DFT results

With HSE, we obtain for MgYCuZn [F-43m] an elastic constant C44 of 39.21 GPa, a Poisson's ratio (Hill average) of 0.280, a longitudinal speed of sound in a polycrystal of 4.561 km/s, a transverse speed of sound in a polycrystal of 2.522 km/s and an elastic Debye temperature of 312.0 K.
Calculations on IrAl3 [Pm-3n] with TM yield a density of states within about 0.2 eV of the Fermi level of 0.179 states/eV per atom.